Task: estimate the RPBE//rev-vdW-DF2 result for CH3NCH2 adsorbed on Si-terminated TaSi2(10-12) (remark: the same calculation in rev-vdW-DF2 missed its lab check on binding energies).
Answer: harmonic free energy of adsorption at 10 Pa (200 °C) 0.47 eV, harmonic free energy of adsorption at 10 Pa (300 °C) 0.75 eV and harmonic free energy of adsorption at 10 Pa (400 °C) 1.03 eV

Q: What does r2SCAN+rVV10//rev-vdW-DF2 give for RuH2(PF3)4 adsorption on Ru/Si-terminated CsCl-type RuSi(110) (remark: the same calculation in rev-vdW-DF2 missed its lab check on binding energies)?
A: The harmonic free energy of adsorption at 10 Pa (200 °C) is 0.32 eV, the harmonic free energy of adsorption at 10 Pa (300 °C) is 0.63 eV and the harmonic free energy of adsorption at 10 Pa (400 °C) is 0.93 eV.

Q: What does r2SCAN+rVV10//rev-vdW-DF2 give for ZrCl4 adsorbed on Si-terminated ZrSi2(021) (axes c < a < b) (remark: the same calculation in rev-vdW-DF2 missed its lab check on binding energies)?
A: The harmonic free energy of adsorption at 10 Pa (200 °C) is -0.26 eV, the harmonic free energy of adsorption at 10 Pa (300 °C) is 0.01 eV and the harmonic free energy of adsorption at 10 Pa (400 °C) is 0.28 eV.

Q: What does rev-vdW-DF2 give for SiBr2I2 adsorbed on the (110) facet of Mo3Si with Si as the terminating layer (remark: this method missed its lab check on binding energies)?
A: The harmonic free energy of adsorption at 10 Pa (200 °C) is -0.95 eV, the harmonic free energy of adsorption at 10 Pa (300 °C) is -0.67 eV and the harmonic free energy of adsorption at 10 Pa (400 °C) is -0.40 eV.

Task: estimate the r2SCAN+rVV10//rev-vdW-DF2 result for SiCl4 adsorbed on the Co/Si-terminated CoSi(100) surface (remark: the same calculation in rev-vdW-DF2 missed its lab check on binding energies; the slab's lower magnetic state isn't used).
Answer: harmonic free energy of adsorption at 10 Pa (200 °C) 0.46 eV, harmonic free energy of adsorption at 10 Pa (300 °C) 0.70 eV and harmonic free energy of adsorption at 10 Pa (400 °C) 0.93 eV

Task: estimate the rev-vdW-DF2 result for NO* on Mo(110) (remark: this method missed its lab check on binding energies).
Answer: harmonic free energy of adsorption at 10 Pa (200 °C) -2.60 eV, harmonic free energy of adsorption at 10 Pa (300 °C) -2.34 eV and harmonic free energy of adsorption at 10 Pa (400 °C) -2.09 eV

Task: estimate the r2SCAN+rVV10//rev-vdW-DF2 result for RuF4* on Ru(0001) (remark: the same calculation in rev-vdW-DF2 missed its lab check on binding energies; some starts fell apart, so it may be short-lived).
Answer: harmonic free energy of adsorption at 10 Pa (200 °C) -2.85 eV, harmonic free energy of adsorption at 10 Pa (300 °C) -2.56 eV and harmonic free energy of adsorption at 10 Pa (400 °C) -2.28 eV

Task: estimate the RPBE//rev-vdW-DF2 result for CO/C54-TiSi2(111) (Si-terminated) (remark: the same calculation in rev-vdW-DF2 missed its lab check on binding energies).
Answer: harmonic free energy of adsorption at 10 Pa (200 °C) 0.26 eV, harmonic free energy of adsorption at 10 Pa (300 °C) 0.49 eV and harmonic free energy of adsorption at 10 Pa (400 °C) 0.72 eV

Task: estimate the rev-vdW-DF2 result for CH3Cl on Si-terminated HfSi(210) (b < c < a setting) (remark: this method missed its lab check on binding energies).
Answer: harmonic free energy of adsorption at 10 Pa (200 °C) 0.32 eV, harmonic free energy of adsorption at 10 Pa (300 °C) 0.54 eV and harmonic free energy of adsorption at 10 Pa (400 °C) 0.75 eV

Q: What does rev-vdW-DF2 give for surface-bound SiClI3 on IrSi (011) in the b < a < c axis setting, Si-terminated (remark: this method missed its lab check on binding energies; some starts fell apart, so it may be short-lived)?
A: The harmonic free energy of adsorption at 10 Pa (200 °C) is 0.44 eV, the harmonic free energy of adsorption at 10 Pa (300 °C) is 0.70 eV and the harmonic free energy of adsorption at 10 Pa (400 °C) is 0.96 eV.

Q: What does rev-vdW-DF2 give for SiClF3 adsorbed on Si-terminated MnP-type RhSi(011) (axes b < a < c) (remark: this method missed its lab check on binding energies)?
A: The harmonic free energy of adsorption at 10 Pa (200 °C) is 0.86 eV, the harmonic free energy of adsorption at 10 Pa (300 °C) is 1.08 eV and the harmonic free energy of adsorption at 10 Pa (400 °C) is 1.31 eV.

Q: What does r2SCAN+rVV10//rev-vdW-DF2 give for Cl atom adsorbed on the Al-terminated Al3Ta(110) surface (remark: the same calculation in rev-vdW-DF2 missed its lab check on binding energies)?
A: The harmonic free energy of adsorption at 10 Pa (200 °C) is -2.94 eV, the harmonic free energy of adsorption at 10 Pa (300 °C) is -2.74 eV and the harmonic free energy of adsorption at 10 Pa (400 °C) is -2.54 eV.

Task: estimate the RPBE//rev-vdW-DF2 result for Ni(tmeda)Cl2 adsorbed on Ni-terminated δ-Ni2Si(100) (axes b < a < c) (tmeda: tetramethylethylenediamine) (remark: the same calculation in rev-vdW-DF2 missed its lab check on binding energies; may be bound too weakly, as this method favours another spin).
Answer: harmonic free energy of adsorption at 10 Pa (200 °C) 0.51 eV, harmonic free energy of adsorption at 10 Pa (300 °C) 0.79 eV and harmonic free energy of adsorption at 10 Pa (400 °C) 1.06 eV

Q: What does r2SCAN+rVV10//rev-vdW-DF2 give for Ta(N(CH3)2)5 adsorbed on N-terminated ε-TaN(10-11) (remark: the same calculation in rev-vdW-DF2 missed its lab check on binding energies; some starts fell apart, so it may be short-lived)?
A: The harmonic free energy of adsorption at 10 Pa (200 °C) is -1.27 eV, the harmonic free energy of adsorption at 10 Pa (300 °C) is -0.88 eV and the harmonic free energy of adsorption at 10 Pa (400 °C) is -0.49 eV.

Task: estimate the optB88-vdW//rev-vdW-DF2 result for SiHCl3 adsorbed on the (10-12) facet of NbSi2 with Si as the terminating layer (remark: the same calculation in rev-vdW-DF2 missed its lab check on binding energies; some starts fell apart, so it may be short-lived).
Answer: harmonic free energy of adsorption at 10 Pa (200 °C) 0.69 eV, harmonic free energy of adsorption at 10 Pa (300 °C) 0.92 eV and harmonic free energy of adsorption at 10 Pa (400 °C) 1.15 eV

Task: estimate the r2SCAN+rVV10//rev-vdW-DF2 result for Ti(CH3CH(CH3)O)4 adsorbed on N/Ti-terminated TiN(100) (remark: the same calculation in rev-vdW-DF2 missed its lab check on binding energies).
Answer: harmonic free energy of adsorption at 10 Pa (200 °C) -2.73 eV, harmonic free energy of adsorption at 10 Pa (300 °C) -2.34 eV and harmonic free energy of adsorption at 10 Pa (400 °C) -1.95 eV

Q: What does rev-vdW-DF2 give for HF* on Rh(211) (remark: this method missed its lab check on binding energies)?
A: The harmonic free energy of adsorption at 10 Pa (200 °C) is 0.61 eV, the harmonic free energy of adsorption at 10 Pa (300 °C) is 0.81 eV and the harmonic free energy of adsorption at 10 Pa (400 °C) is 1.00 eV.

Task: estimate the optB88-vdW//rev-vdW-DF2 result for SiF3CH3 adsorbed on the (111) facet of NiSi2 with Si as the terminating layer (remark: the same calculation in rev-vdW-DF2 missed its lab check on binding energies).
Answer: harmonic free energy of adsorption at 10 Pa (200 °C) 0.78 eV, harmonic free energy of adsorption at 10 Pa (300 °C) 1.00 eV and harmonic free energy of adsorption at 10 Pa (400 °C) 1.22 eV

Task: estimate the optB88-vdW//rev-vdW-DF2 result for CH3NCH2 adsorbed on the Al/Co-terminated CoAl(110) surface (remark: the same calculation in rev-vdW-DF2 missed its lab check on binding energies).
Answer: harmonic free energy of adsorption at 10 Pa (200 °C) -0.54 eV, harmonic free energy of adsorption at 10 Pa (300 °C) -0.26 eV and harmonic free energy of adsorption at 10 Pa (400 °C) 0.02 eV

Task: estimate the r2SCAN+rVV10//rev-vdW-DF2 result for HI adsorbed on the Ni/Si-terminated NiSi(111) surface (remark: the same calculation in rev-vdW-DF2 missed its lab check on binding energies; some starts fell apart, so it may be short-lived).
Answer: harmonic free energy of adsorption at 10 Pa (200 °C) 0.64 eV, harmonic free energy of adsorption at 10 Pa (300 °C) 0.85 eV and harmonic free energy of adsorption at 10 Pa (400 °C) 1.05 eV

Task: estimate the optB88-vdW//rev-vdW-DF2 result for SiF2 adsorbed on Ir(211) (remark: the same calculation in rev-vdW-DF2 missed its lab check on binding energies).
Answer: harmonic free energy of adsorption at 10 Pa (200 °C) -2.02 eV, harmonic free energy of adsorption at 10 Pa (300 °C) -1.77 eV and harmonic free energy of adsorption at 10 Pa (400 °C) -1.52 eV

Task: estimate the r2SCAN+rVV10//rev-vdW-DF2 result for Si(CH3)3(N(C(CH3)(NCH3))(CH3)) adsorbed on Co(0001) (remark: the same calculation in rev-vdW-DF2 missed its lab check on binding energies).
Answer: harmonic free energy of adsorption at 10 Pa (200 °C) -0.01 eV, harmonic free energy of adsorption at 10 Pa (300 °C) 0.34 eV and harmonic free energy of adsorption at 10 Pa (400 °C) 0.69 eV

Task: estimate the rev-vdW-DF2 result for atomic Br adsorbed on Mo/Si-terminated tetragonal MoSi2(110) (remark: this method missed its lab check on binding energies).
Answer: harmonic free energy of adsorption at 10 Pa (200 °C) -2.34 eV, harmonic free energy of adsorption at 10 Pa (300 °C) -2.14 eV and harmonic free energy of adsorption at 10 Pa (400 °C) -1.94 eV

Q: What does r2SCAN+rVV10//rev-vdW-DF2 give for CHCOH adsorbed on Cu(111) (remark: the same calculation in rev-vdW-DF2 missed its lab check on binding energies)?
A: The harmonic free energy of adsorption at 10 Pa (200 °C) is -1.06 eV, the harmonic free energy of adsorption at 10 Pa (300 °C) is -0.78 eV and the harmonic free energy of adsorption at 10 Pa (400 °C) is -0.51 eV.

Task: estimate the RPBE//rev-vdW-DF2 result for AlH3 adsorbed on Al/Ir-terminated IrAl(110) (remark: the same calculation in rev-vdW-DF2 missed its lab check on binding energies; a bond is so stretched that an adsorbate may be little more than its pieces).
Answer: harmonic free energy of adsorption at 10 Pa (200 °C) -2.06 eV, harmonic free energy of adsorption at 10 Pa (300 °C) -1.83 eV and harmonic free energy of adsorption at 10 Pa (400 °C) -1.60 eV

Q: What does r2SCAN+rVV10//rev-vdW-DF2 give for Al(N(CH3)2)Cl2 adsorbed on Al/Rh-terminated RhAl(110) (remark: the same calculation in rev-vdW-DF2 missed its lab check on binding energies)?
A: The harmonic free energy of adsorption at 10 Pa (200 °C) is -1.18 eV, the harmonic free energy of adsorption at 10 Pa (300 °C) is -0.89 eV and the harmonic free energy of adsorption at 10 Pa (400 °C) is -0.61 eV.

Q: What does rev-vdW-DF2 give for Si(CH3)3(N(CH3)2) adsorbed on W(110) (remark: this method missed its lab check on binding energies)?
A: The harmonic free energy of adsorption at 10 Pa (200 °C) is 0.29 eV, the harmonic free energy of adsorption at 10 Pa (300 °C) is 0.59 eV and the harmonic free energy of adsorption at 10 Pa (400 °C) is 0.88 eV.

Q: What does r2SCAN+rVV10//rev-vdW-DF2 give for CH3Br adsorbed on the (110) facet of Al3Ti with Al as the terminating layer (remark: the same calculation in rev-vdW-DF2 missed its lab check on binding energies)?
A: The harmonic free energy of adsorption at 10 Pa (200 °C) is 0.68 eV, the harmonic free energy of adsorption at 10 Pa (300 °C) is 0.89 eV and the harmonic free energy of adsorption at 10 Pa (400 °C) is 1.09 eV.

Task: estimate the rev-vdW-DF2 result for AlI3 adsorbed on the Al/Sc-terminated Al3Sc(111) surface (remark: this method missed its lab check on binding energies).
Answer: harmonic free energy of adsorption at 10 Pa (200 °C) -1.22 eV, harmonic free energy of adsorption at 10 Pa (300 °C) -0.96 eV and harmonic free energy of adsorption at 10 Pa (400 °C) -0.70 eV

Task: estimate the rev-vdW-DF2 result for Al(Me-amd)Cl2 adsorbed on Al-terminated θ-CuAl2(001) (Me-amd: N,N'-dimethylacetamidinate) (remark: this method missed its lab check on binding energies).
Answer: harmonic free energy of adsorption at 10 Pa (200 °C) -0.19 eV, harmonic free energy of adsorption at 10 Pa (300 °C) 0.17 eV and harmonic free energy of adsorption at 10 Pa (400 °C) 0.53 eV

Task: estimate the optB88-vdW//rev-vdW-DF2 result for HI adsorbed on the Al/Ni-terminated NiAl(110) surface (remark: the same calculation in rev-vdW-DF2 missed its lab check on binding energies; some starts fell apart, so it may be short-lived).
Answer: harmonic free energy of adsorption at 10 Pa (200 °C) 0.56 eV, harmonic free energy of adsorption at 10 Pa (300 °C) 0.76 eV and harmonic free energy of adsorption at 10 Pa (400 °C) 0.96 eV

Task: estimate the rev-vdW-DF2 result for Al(CH3CH(CH2)CH3)2(N(CH3)2) adsorbed on Al-terminated γ-TiAl(110) (remark: this method missed its lab check on binding energies).
Answer: harmonic free energy of adsorption at 10 Pa (200 °C) -0.29 eV, harmonic free energy of adsorption at 10 Pa (300 °C) 0.02 eV and harmonic free energy of adsorption at 10 Pa (400 °C) 0.34 eV